Relaxed structures from a DFT study of Mo(CH3C(CH2)(CH3)N)((CH3)3CN) adsorbed on Si-terminated Mo5Si3(110)

They can include metastable forms and reference structures, such as a clean host or a free molecule. Learned potentials proposed many of the starting structures, and made any amorphous part.

A slab (C8H17Mo51N2Si40), relaxed in rev-vdW-DF2 with the first 35 atoms held:
118
Lattice="14.0363 0 0 -6.6495 11.9353 0 0 0 25" pbc="T T F"
Si 1.071 0.597 6
Si 3.213 1.79 6
Si 5.356 2.984 6
Si 7.498 4.177 6
Si 9.64 5.371 6
Si -2.254 6.564 6
Si -0.111 7.758 6
Si 2.031 8.951 6
Si 4.173 10.145 6
Si 6.316 11.339 6
Mo 5.286 0.589 7.01
Mo 10.893 0.604 7.01
Mo 1.141 2.991 7.01
Mo 9.571 2.977 7.01
Mo -0.181 5.364 7.01
Mo 5.425 5.378 7.01
Mo -4.326 7.765 7.01
Mo 4.104 7.751 7.01
Mo -5.648 10.138 7.01
Mo -0.042 10.152 7.01
Si 8.089 0.597 7.129
Si -1.662 2.984 7.129
Si 2.622 5.371 7.129
Si 6.907 7.758 7.129
Si -2.845 10.145 7.129
Mo 2.634 0.311 8.058
Mo -0.491 0.882 8.058
Mo 6.918 2.699 8.058
Mo 3.793 3.269 8.058
Mo -2.833 5.086 8.058
Mo 8.078 5.656 8.058
Mo 1.451 7.473 8.058
Mo -1.674 8.043 8.058
Mo 5.736 9.86 8.058
Mo 2.611 10.43 8.058
Mo 7.036 0.006 9.425
Mo 9.145 1.171 9.438
Si 4.83 1.391 9.376
Si 1.573 2.187 9.378
Mo 11.323 2.398 9.421
Mo -0.617 3.582 9.426
Si 9.132 3.767 9.371
Si 5.872 4.572 9.371
Mo 1.559 4.792 9.431
Mo 3.66 5.955 9.42
Si -0.622 6.189 9.39
Si 10.14 6.972 9.411
Mo 5.818 7.166 9.358
Mo 7.963 8.359 9.427
Si 3.648 8.553 9.434
Si 0.421 9.333 9.391
Mo -3.912 9.561 9.435
Mo -1.793 10.735 9.405
Si 7.932 10.94 9.409
Si 4.687 11.737 9.387
Mo 2.624 0.312 10.741
Mo -0.481 0.908 10.743
Mo 6.93 2.664 10.724
Mo 3.779 3.304 10.725
Mo 11.202 5.079 10.73
Mo 8.098 5.629 10.721
Mo -1.754 8.062 10.725
Mo 5.761 9.91 10.733
Mo 1.473 7.441 10.804
Mo 2.582 10.44 10.81
Si 6.832 7.582 11.602
Mo 5.277 0.601 11.731
Mo 10.893 0.681 11.744
Mo 1.138 3.04 11.728
Mo 9.568 2.959 11.742
Mo 5.399 5.349 11.722
Mo -0.195 5.363 11.741
Mo -0.134 10.186 11.706
Si 8.072 0.59 11.842
Si -1.656 3.003 11.827
Si 2.64 5.395 11.836
Si -2.825 10.192 11.77
Mo 4.213 7.743 11.861
Mo 9.618 7.805 11.948
Mo -5.564 10.191 11.879
Si -0.219 7.801 12.731
Si 1.086 0.682 12.81
Si 3.213 1.826 12.755
Si 5.357 2.974 12.763
Si 7.482 4.163 12.759
Si 9.623 5.339 12.757
Si -2.286 6.567 12.764
Si 1.891 8.996 12.809
Si 4.187 10.308 12.76
Si 6.314 11.43 12.825
Mo 6.539 9.01 13.426
N 8.651 8.864 13.542
N 4.47 8.915 13.832
H -2.772 9.047 14.57
H -3.514 10.674 14.587
H 3.376 6.539 14.651
C 2.193 9.019 14.703
C -4.918 9.045 14.954
H 1.938 10.041 15.036
C 3.652 8.663 15.053
C -3.532 9.679 15.057
H 9.867 7.01 15.205
H 1.476 8.341 15.194
H -5.934 10.972 15.257
C 3.778 7.19 15.444
H 8.13 7.186 15.547
H 4.835 6.916 15.597
C 9.114 7.675 15.649
H 7.055 9.538 15.581
C 8.095 9.95 15.662
H 4.179 10.614 15.882
H -3.25 9.793 16.116
C 4.156 9.557 16.195
H 3.226 6.993 16.375
H 5.166 9.261 16.515
H 9.338 7.789 16.721
H 8.282 9.993 16.746
H 3.488 9.469 17.064

A slab (C8H17Mo51N2Si40), relaxed in rev-vdW-DF2 with the first 35 atoms held:
118
Lattice="14.0363 0 0 -6.6495 11.9353 0 0 0 25" pbc="T T F"
Si 1.071 0.597 6
Si 3.213 1.79 6
Si 5.356 2.984 6
Si 7.498 4.177 6
Si 9.64 5.371 6
Si -2.254 6.564 6
Si -0.111 7.758 6
Si 2.031 8.951 6
Si 4.173 10.145 6
Si 6.316 11.339 6
Mo 5.286 0.589 7.01
Mo 10.893 0.604 7.01
Mo 1.141 2.991 7.01
Mo 9.571 2.977 7.01
Mo -0.181 5.364 7.01
Mo 5.425 5.378 7.01
Mo -4.326 7.765 7.01
Mo 4.104 7.751 7.01
Mo -5.648 10.138 7.01
Mo -0.042 10.152 7.01
Si 8.089 0.597 7.129
Si -1.662 2.984 7.129
Si 2.622 5.371 7.129
Si 6.907 7.758 7.129
Si -2.845 10.145 7.129
Mo 2.634 0.311 8.058
Mo -0.491 0.882 8.058
Mo 6.918 2.699 8.058
Mo 3.793 3.269 8.058
Mo -2.833 5.086 8.058
Mo 8.078 5.656 8.058
Mo 1.451 7.473 8.058
Mo -1.674 8.043 8.058
Mo 5.736 9.86 8.058
Mo 2.611 10.43 8.058
Mo 7.039 0.001 9.432
Mo 9.151 1.173 9.434
Si 4.832 1.386 9.375
Si 1.582 2.187 9.376
Mo 11.325 2.404 9.418
Mo -0.616 3.585 9.422
Si 9.131 3.773 9.374
Si 5.875 4.568 9.363
Mo 1.554 4.791 9.421
Mo 3.663 5.952 9.411
Si -0.616 6.2 9.392
Si 10.145 6.977 9.415
Mo 5.823 7.166 9.369
Mo 7.967 8.357 9.425
Si 3.655 8.547 9.428
Si 0.418 9.33 9.399
Mo -3.913 9.564 9.444
Mo -1.791 10.731 9.418
Si 7.935 10.941 9.398
Si 4.689 11.734 9.371
Mo 2.617 0.284 10.745
Mo -0.472 0.915 10.718
Mo 6.935 2.649 10.721
Mo 3.781 3.285 10.727
Mo -2.834 5.093 10.728
Mo 8.088 5.643 10.731
Mo -1.742 8.071 10.738
Mo 5.748 9.897 10.722
Mo 1.493 7.457 10.814
Mo 2.585 10.455 10.798
Si 6.838 7.627 11.609
Mo 5.283 0.585 11.73
Mo 10.917 0.701 11.701
Mo 1.143 3.028 11.722
Mo 9.559 2.997 11.741
Mo 5.403 5.293 11.695
Mo -0.198 5.366 11.734
Mo -0.085 10.165 11.739
Si -1.654 3.015 11.829
Si 2.618 5.368 11.804
Si -2.832 10.176 11.797
Si 8.085 0.599 11.851
Mo 4.178 7.668 11.903
Mo 9.608 7.804 11.935
Mo -5.627 10.166 11.881
Si -0.194 7.784 12.749
Si 4.203 10.364 12.74
Si 1.076 0.67 12.798
Si 3.21 1.798 12.755
Si 5.361 2.953 12.77
Si 7.481 4.164 12.762
Si 9.627 5.348 12.764
Si -2.282 6.575 12.767
Si 6.3 11.463 12.815
Si 1.963 8.986 12.866
Mo 6.16 8.947 13.46
N 8.444 8.852 13.489
N 4.533 7.949 13.923
H 2.492 6.127 14.397
H -3.034 9.004 14.615
C 2.367 8.833 14.744
H -3.783 10.626 14.671
C 8.845 8.978 14.928
H 9.615 6.948 15.15
C 3.58 7.909 15.05
C -3.81 9.614 15.103
H 2.558 9.858 15.11
C 3.105 6.462 15.246
H 3.967 5.783 15.336
H 1.471 8.475 15.277
H 7.795 10.882 15.271
H 7.859 7.084 15.406
C 8.828 7.584 15.576
H 6.763 9.417 15.557
C 7.796 9.849 15.641
H 2.494 6.388 16.159
H 4.623 9.427 16.218
H -3.562 9.687 16.174
C 4.277 8.388 16.332
H 5.138 7.743 16.57
H 8.996 7.664 16.661
H 7.974 9.861 16.728
H 3.579 8.358 17.182

A slab (C8H17Mo51N2Si40), relaxed in rev-vdW-DF2 with the first 35 atoms held:
118
Lattice="14.0363 0 0 -6.6495 11.9353 0 0 0 25" pbc="T T F"
Si 1.071 0.597 6
Si 3.213 1.79 6
Si 5.356 2.984 6
Si 7.498 4.177 6
Si 9.64 5.371 6
Si -2.254 6.564 6
Si -0.111 7.758 6
Si 2.031 8.951 6
Si 4.173 10.145 6
Si 6.316 11.339 6
Mo 5.286 0.589 7.01
Mo 10.893 0.604 7.01
Mo 1.141 2.991 7.01
Mo 9.571 2.977 7.01
Mo -0.181 5.364 7.01
Mo 5.425 5.378 7.01
Mo -4.326 7.765 7.01
Mo 4.104 7.751 7.01
Mo -5.648 10.138 7.01
Mo -0.042 10.152 7.01
Si 8.089 0.597 7.129
Si -1.662 2.984 7.129
Si 2.622 5.371 7.129
Si 6.907 7.758 7.129
Si -2.845 10.145 7.129
Mo 2.634 0.311 8.058
Mo -0.491 0.882 8.058
Mo 6.918 2.699 8.058
Mo 3.793 3.269 8.058
Mo -2.833 5.086 8.058
Mo 8.078 5.656 8.058
Mo 1.451 7.473 8.058
Mo -1.674 8.043 8.058
Mo 5.736 9.86 8.058
Mo 2.611 10.43 8.058
Mo 9.159 1.175 9.414
Si 4.852 1.398 9.374
Si 1.574 2.173 9.382
Mo 11.325 2.396 9.424
Mo -0.611 3.562 9.434
Si 9.12 3.777 9.377
Si 5.863 4.591 9.37
Mo 1.57 4.776 9.426
Mo 3.667 5.959 9.419
Si -0.617 6.168 9.379
Si -3.877 6.961 9.377
Mo 5.849 7.185 9.437
Mo 7.96 8.343 9.425
Si 3.659 8.564 9.395
Si 0.411 9.338 9.369
Mo -3.901 9.561 9.418
Mo -1.793 10.726 9.411
Si 7.921 10.958 9.385
Si 4.701 11.734 9.42
Mo 0.384 11.933 9.415
Mo 2.679 0.287 10.711
Mo 6.914 2.717 10.709
Mo 3.78 3.297 10.724
Mo 11.206 5.043 10.725
Mo 8.062 5.687 10.723
Mo -1.686 8.049 10.73
Mo 2.584 10.432 10.747
Mo 13.52 0.917 10.799
Mo 1.454 7.45 10.754
Mo 5.779 9.849 10.8
Mo 5.274 0.568 11.729
Si 8.013 0.68 11.742
Mo 1.147 2.991 11.731
Mo 9.583 2.969 11.731
Mo -0.188 5.338 11.727
Mo 5.412 5.387 11.739
Mo 4.092 7.66 11.744
Mo -4.315 7.755 11.736
Mo -5.546 10.098 11.697
Mo -0.062 10.138 11.707
Mo 10.791 0.607 11.831
Si 12.356 2.963 11.841
Si 2.6 5.353 11.839
Si 6.921 7.758 11.842
Si -2.807 10.141 11.83
Si 1.177 0.551 12.725
Si 4.192 9.957 12.735
Si 3.23 1.809 12.758
Si 5.362 2.98 12.751
Si 7.495 4.181 12.753
Si 9.632 5.366 12.758
Si -2.253 6.529 12.757
Si -0.145 7.729 12.786
Si 6.455 11.304 12.794
Si 2.007 8.886 12.882
Mo 1.883 11.272 13.682
N 3.927 11.313 13.858
H 11.57 1.764 14.725
C 6.215 11.269 14.692
H -1.794 11.693 14.794
H 6.531 10.262 15.019
N 0.895 11.491 15.111
C 4.753 11.555 15.078
H 13.56 0.048 15.16
H -1.373 10.087 15.437
C 11.218 1.075 15.51
H 6.162 1.812 15.525
H 10.154 1.288 15.699
C -1.447 11.155 15.689
H 4.376 9.554 15.853
C -0.086 11.698 16.15
C 4.293 10.6 16.187
C 6.477 1.272 16.431
H 11.787 1.272 16.43
H 3.246 10.795 16.458
H -2.194 11.283 16.488
H 7.455 1.663 16.748
H 4.923 10.731 17.079
H 5.743 1.467 17.228
H 0.5 9.87 17.185
C 0.385 10.941 17.405
H 1.349 11.335 17.758
H -0.354 11.059 18.211
